DFT results

Task: estimate the MACE-MPA-0 (machine-learned potential) result for Ge3Si (space group P3m1) (-1.2% biaxial strain in the (0001) plane).
Answer: frequency of the lowest Γ-point optical mode (negative values denote imaginary frequencies) 60.56 cm-1